Calculated properties

Ga3AlSbAs3 (Pmm2) was studied in DFT (PBEsol), where its longitudinal acoustic velocity (polycrystalline average) equals 4.795 km/s, its transverse sound velocity v_t of the polycrystalline aggregate equals 2.760 km/s and its Debye temperature derived from elastic moduli equals 315.6 K.
Within r2SCAN meta-GGA, Zr₂MnFeRu₄ (I4/mmm) is found to have a minimum optical phonon frequency ω_min at the Γ point (imaginary modes negative) of 111.7 cm-1.
Within HSE06 hybrid DFT, YCdCu (I4mm) is found to have a minimum optical phonon frequency ω_min at the Γ point (imaginary modes negative) of 114.2 cm-1.
Within DFT (PBEsol), B19 NbPt is found to have a λ_ep of 0.411 and an electron mean free path (EMFP) at room temperature of 6.508 nm.
CoPtB₂ (Amm2) (at the lattice parameters of CoNiB₂) was studied in r2SCAN meta-GGA, where its average nearest-neighbour interatomic distance equals 1.896 angstrom and its mean bond length between the Pt site and its 7 nearest neighbours equals 2.146 angstrom.
Within PET-OMat-S (machine-learned potential), NbMoAg2Al4 (P-4m2) is found to have a minimum optical phonon frequency ω_min at the Γ point (imaginary modes negative) of 78.89 cm-1.
C4BiSbO6 (Cm) was studied in MACE-MPA-0+D3(BJ) (machine-learned potential), where its enthalpy of formation equals -0.98 eV atom⁻¹.
Within MACE-MPA-0 (machine-learned potential), ordered Ga₀.₄Sc₀.₆N (R3m) is found to have a minimum optical phonon frequency ω_min at the Γ point (imaginary modes negative) of 45.10 cm-1.